Relaxed structures from a DFT study of amorphous W72N18O10; melt-quenched

They can include metastable forms, forms that only their symmetry keeps from distorting, and reference structures, such as a clean host or a free molecule. Many lattices were held, and may come from another functional. Learned potentials proposed many of the starting structures, and made any amorphous part.

A cell of the glass (25 N, 14 O and 101 W atoms), relaxed in PBEsol with its volume free:
140
Lattice="12.3819 0 0 0 12.3819 0 0 0 12.3819" pbc="T T T"
W 6.848 10.58 0.066
W 1.377 0.143 0.217
O 6.191 6.438 0.192
O 9.602 2.825 0.278
W 9.05 4.901 0.288
N 9.201 6.898 0.289
W 11.91 5.287 0.401
W 2.946 8.155 0.603
O 10.547 12.252 0.7
N 4.118 4.582 0.768
W 2.242 5.475 0.817
O 7.589 9.078 0.919
W 6.201 4.335 1.018
N 10.036 9.597 1.018
N 5.647 11.771 0.952
W 0.987 2.828 1.273
W 5.301 1.361 1.394
W 8.037 2.124 1.468
W 7.57 7.125 1.519
N 0.508 11.067 1.46
N 3.941 9.738 1.648
W 0.557 7.555 1.668
O 8.143 0.125 1.792
W 4.724 6.314 1.805
W 10.577 3.588 1.989
W 2.942 0.854 2.134
W 10.39 6.547 2.091
N 11.706 1.862 2.203
W 11.583 9.656 2.226
W 10.043 0.713 2.328
N 5.782 7.941 2.268
W 2.225 10.45 2.405
W 8.788 9.268 2.539
W 3.573 3.651 2.582
W 0.444 0.275 2.801
W 4.932 11.373 2.831
W 8.198 4.964 2.873
W 0.624 4.885 3.102
O 7.317 10.534 3.095
W 4.276 8.675 3.342
W 6.428 2.926 3.39
W 2.515 6.678 3.365
O 11.76 10.979 3.713
O 9.487 11.753 3.701
W 7.56 0.186 3.76
W 6.524 7.219 3.992
W 8.982 2.82 4.122
W 11.595 2.303 4.24
W 5.267 5.112 4.249
W 11.918 7.708 4.206
W 4.584 1.392 4.298
W 1.868 2.044 4.36
W 10.693 5.031 4.41
W 9.142 7.307 4.386
N 5.367 10.196 4.429
W 2.712 11.615 4.746
W 1.777 9.067 4.768
W 10.231 10.021 4.761
W 7.285 9.533 4.902
W 2.863 4.491 5.115
W 9.948 0.603 5.344
W 0.222 11.964 5.292
W 7.751 4.794 5.531
N 3.53 2.476 5.612
W 3.81 6.964 5.712
W 5.683 11.855 5.725
W 0.335 4.004 5.854
W 1.03 6.536 5.937
W 7.394 1.812 5.982
W 4.429 9.424 6.026
N 8.717 6.646 6.326
W 8.276 11.37 6.446
N 2.767 10.442 6.558
N 6.292 3.274 6.733
W 10.086 3.41 6.692
W 6.569 7.066 6.661
W 10.916 6.207 6.809
W 11.956 8.818 6.766
W 9.077 8.628 6.93
W 12.068 1.469 7.018
W 5.139 4.816 7.147
W 4.759 1.645 7.209
W 2.327 2.841 7.159
W 10.867 11.119 7.323
W 2.169 8.624 7.465
W 6.529 9.765 7.557
W 1.347 11.471 7.608
W 2.636 5.599 7.873
N 3.042 0.721 8.019
W 9.335 1.034 7.971
W 8.75 5.87 8.199
W 4.678 7.8 8.347
W 4.076 11.182 8.264
W 6.775 0.036 8.441
W 0.036 4.083 8.454
W 6.599 2.677 8.77
W 0.51 6.836 8.768
N 2.062 3.847 8.946
W 1.337 1.454 9.046
N 7.827 4.322 9.06
W 10.398 7.793 9.135
W 8.918 10.472 9.11
W 9.508 3.385 9.246
W 6.275 5.488 9.348
W 7.377 7.945 9.285
W 11.474 0.008 9.428
W 0.009 9.667 9.499
W 4.019 3.833 9.579
N 5.37 12.01 9.747
W 4.125 1.13 9.962
N 10.186 1.568 10.005
O 0.248 2.743 10.103
W 10.959 5.47 10.149
W 2.586 8.759 10.061
W 5.762 10.098 10.12
N 3.726 10.388 10.317
W 2.003 11.405 10.314
N 10.303 9.367 10.354
W 8.57 0.483 10.5
O 7.75 9.425 10.542
W 3.051 6.252 10.56
N 4.821 5.35 10.664
O 2.255 1.062 10.9
W 1.296 4.321 10.959
N 12.324 11.277 10.976
W 5.233 7.427 11.128
W 6.343 2.571 11.333
W 0.685 7.197 11.341
W 11.208 2.978 11.476
O 7.29 4.328 11.632
N 4.749 1.448 11.828
W 10.513 10.796 11.754
O 8.507 11.348 11.862
N 7.647 1.395 11.97
W 10.742 8.067 12.044
N 5.484 9.218 11.952
W 0.892 9.794 12.249
O 0.052 1.557 12.265
W 3.392 2.922 12.298
W 3.997 10.792 12.375

A cell of the glass (25 N, 14 O and 101 W atoms), relaxed in PBEsol with its volume free:
140
Lattice="12.3709 0 0 0 12.3709 0 0 0 12.3709" pbc="T T T"
W 3.73 5.17 0.197
O 6.669 1.673 0.344
W 9.419 9.936 0.332
W 12.099 10.666 0.25
W 4.562 11.399 0.386
W 4.718 7.7 0.463
W 8.698 2 0.567
W 7.379 12.025 0.619
N 8.08 6.356 0.93
W 1.906 7.249 0.884
W 11.481 8.014 0.89
W 6.624 9.541 1.142
N 5.088 3.856 1.165
W 6.277 5.627 1.177
N 10.801 1.972 1.258
W 2.111 11.875 1.264
O 9.912 4.608 1.431
N 0.178 12.27 1.491
W 11.793 5.441 1.713
W 10.52 12.333 1.793
W 2.311 2.21 1.873
W 8.917 7.857 1.94
N 8.552 0.348 2.055
W 12.32 2.833 2.349
N 5.51 8.203 2.348
N 3.905 11.783 2.346
W 1.936 4.88 2.366
W 4.031 9.621 2.511
W 1.095 9.662 2.456
O 8.43 2.862 2.579
N 2.452 8.132 2.766
W 3.998 6.785 2.89
W 10.877 9.782 2.906
W 5.875 11.94 2.902
W 4.255 3.975 2.955
W 8.413 10.814 3.016
N 5.832 5.408 3.12
N 6.151 1.51 3.264
O 8.946 6.178 3.445
W 0.509 7.218 3.402
W 9.618 4.251 3.511
W 0.51 12.181 3.525
O 10.171 1.155 3.586
O 3.489 2.25 3.582
W 8.148 1.129 3.83
W 6.708 3.446 3.835
N 8.933 8.812 3.756
W 6.788 8.917 3.782
W 3.176 11.382 4.242
W 12.346 4.809 4.348
W 10.46 7.27 4.282
W 1.776 2.895 4.528
N 1.316 10.54 4.453
W 2.235 8.725 4.744
O 1.814 0.751 4.779
W 11.211 2.412 4.829
O 6.974 7.155 4.808
W 2.695 5.618 4.914
W 10.48 12.02 4.886
W 5.386 5.784 5.067
W 5.842 1.185 5.326
W 8.202 5.58 5.294
W 12.057 9.597 5.363
W 6.183 10.851 5.516
W 4.493 8.676 5.604
W 9.338 9.584 5.59
N 4.468 12.063 5.658
W 8.477 2.803 5.787
W 0.376 6.887 6.145
W 10.574 5 6.178
W 0.459 1.08 6.286
W 8.251 12.299 6.347
O 2.074 2.538 6.495
W 6.003 3.729 6.467
W 6.946 8.404 6.573
N 5.159 7.063 6.705
N 2.228 6.29 6.756
O 1.871 11.767 6.776
N 4.998 1.972 6.9
W 3.697 10.695 6.955
W 1.457 4.423 7.127
W 9.238 7.261 7.265
N 11.173 6.641 7.419
W 10.857 11.519 7.408
W 10.165 1.957 7.553
W 2.028 8.238 7.723
W 3.879 5.56 7.76
W 6.583 6.007 7.801
W 11.368 8.796 7.798
W 6.951 1.651 7.912
O 10.684 3.981 7.911
O 12.359 1.939 8.026
W 3.638 2.918 7.956
W 8.546 4.207 7.987
W 1.021 10.659 8.041
W 8.767 9.911 8.151
O 2.598 1.186 8.408
W 4.678 8.212 8.397
W 6.031 10.742 8.377
N 8.462 6.289 8.842
W 8.826 0.032 9.041
N 5.84 0.259 9.039
W 0.101 6.549 8.976
N 12.218 11.874 9.107
W 6.113 3.727 9.224
W 7.211 8.067 9.314
W 3.871 0.239 9.489
W 3.094 10.133 9.599
W 2.027 4.909 9.731
W 11.328 1.106 9.82
W 1.504 2.28 9.777
W 10.891 4.27 9.897
W 10.872 10.605 10.05
W 9.791 8.052 10.216
W 8.756 2.643 10.32
N 10.74 6.239 10.261
W 2.849 7.35 10.44
W 0.577 8.777 10.445
W 7.762 5.339 10.496
W 5.235 6.175 10.458
W 3.944 3.346 10.582
W 6.819 1.042 10.658
N 12.127 2.8 10.685
W 7.845 10.417 10.695
W 1.233 11.743 10.657
W 5.242 9.26 10.862
O 4.777 0.468 11.35
N 11.035 9.099 11.514
W 9.698 0.141 11.554
W 0.023 6.064 11.553
N 1.991 5.787 11.71
W 2.934 1.269 11.815
N 6.201 10.752 11.807
W 6.181 3.48 11.918
W 7.471 7.705 11.885
W 1.362 3.72 12.234
W 9.734 5.923 12.158
W 2.59 9.608 12.242
W 10.925 3.542 12.325
W 0.053 1.232 12.366

A cell of the glass (25 N, 14 O and 101 W atoms), relaxed in PBEsol with its volume free:
140
Lattice="12.386 0 0 0 12.386 0 0 0 12.386" pbc="T T T"
W 2.14 2.592 0.123
W 4.703 9.732 0.096
W 2.89 12.035 0.239
W 2.14 9.592 0.468
W 0.277 0.217 0.581
W 10.307 1.165 0.566
W 7.116 4.542 0.6
W 10.095 4.105 0.792
W 7.896 2.011 0.899
O 2.465 7.455 0.856
W 11.751 9.242 0.886
N 5.126 7.835 0.954
W 5.932 12.262 1.037
N 5.082 4.695 1.272
N 1.405 4.114 1.41
W 10.902 6.768 1.427
W 5.048 2.646 1.598
W 8.359 11.83 1.714
N 4.134 0.474 1.77
W 8.35 6.591 1.756
W 12.227 2.847 1.942
W 6.599 9.04 1.914
O 1.031 8.925 2.122
W 9.326 9.134 2.135
N 6.901 3.185 2.296
W 5.757 6.35 2.299
W 2.332 1.272 2.447
W 1.238 10.967 2.604
W 10.918 11.33 2.589
W 2.86 7.908 2.727
W 4.071 10.807 2.666
N 10.385 3.612 2.777
W 2.436 4.079 3.079
O 1.907 5.998 3.136
W 9.778 1.631 3.169
W 8.453 4.153 3.245
N 11.761 6.568 3.159
N 3.839 2.628 3.285
W 7.187 1.49 3.449
N 8.942 10.804 3.409
W 11.945 8.649 3.521
N 4.249 7.004 3.626
W 6.682 11.16 3.708
W 4.755 0.821 3.786
W 12.152 0.78 3.777
N 5.893 5.066 3.99
N 10.043 8.592 4.099
O 1.579 8.08 4.218
W 9.988 6.558 4.323
W 5.303 8.619 4.328
W 0.413 5.61 4.492
W 7.291 6.437 4.527
W 0.985 2.798 4.703
W 10.94 3.806 4.687
O 3.488 4.684 4.67
W 8.253 9.295 4.733
W 2.544 9.794 4.717
W 2.25 0.095 4.875
W 9.47 11.824 5.127
W 12.375 10.837 5.248
W 3.516 2.745 5.372
W 4.579 6.152 5.418
W 6.282 3.903 5.513
N 6.958 8.077 5.592
W 4.57 11.086 5.598
N 4.087 0.785 5.732
W 8.332 2.136 5.656
W 10.775 8.949 6.029
W 8.911 4.676 6.141
W 10.771 1.609 6.193
N 2.848 6.895 6.234
W 1.085 7.921 6.2
W 7.036 11.866 6.31
N 1.945 3.575 6.475
W 11.324 6.141 6.744
W 0.702 0.794 6.78
O 4.838 3.347 6.76
W 8.652 7.36 6.809
W 3.784 8.639 6.828
N 7.156 1.39 7.133
W 0.003 3.717 7.088
O 5.198 7.019 7.217
W 6.369 9.124 7.18
W 1.866 5.52 7.349
W 8.882 10.083 7.386
W 1.972 10.557 7.397
W 11.168 11.466 7.367
W 3.186 0.546 7.518
W 6.744 5.744 7.469
N 11.912 8.053 7.526
W 8.795 0.503 8.188
W 4.724 11.035 8.228
N 10.865 0.97 8.272
W 7.75 3.174 8.282
N 3.505 5.091 8.387
O 1.519 1.416 8.504
O 4.124 1.98 8.622
W 10.411 2.89 8.742
W 9.294 5.409 8.73
W 6.046 0.994 8.818
W 5.081 3.834 8.783
O 3.555 8.032 8.793
W 1.072 7.684 8.946
W 10.47 7.796 8.97
O 12.38 3.247 9.24
O 1.423 9.755 9.222
W 7.18 10.815 9.187
W 12.016 5.267 9.328
W 4.915 6.461 9.312
O 11.564 11.125 9.339
W 7.629 7.981 9.481
N 7.777 1.726 9.779
W 9.687 10.298 9.821
W 5.068 9.012 9.901
W 2.436 5.543 10.021
W 2.868 11.019 10.139
W 6.993 4.997 10.207
W 10.843 0.469 10.317
W 1.413 0.8 10.363
W 3.861 1.464 10.527
O 2.188 7.38 10.638
W 9.023 3.076 10.933
W 0.281 10.682 10.908
W 5.359 11.799 10.912
W 8.221 0.254 11.117
W 6.236 2.39 11.194
W 11.927 2.688 11.219
W 11.837 7.338 11.17
W 9.161 5.949 11.32
N 2.349 4.395 11.531
W 4.595 4.678 11.641
N 0.61 8.882 11.722
W 3.845 7.268 11.81
W 9.396 8.432 11.812
W 7.368 10.079 11.844
W 6.538 7.198 11.877
N 4.27 2.61 12.121
N 11 5.653 12.103
W 0.406 4.816 12.275
W 10.146 10.956 12.303
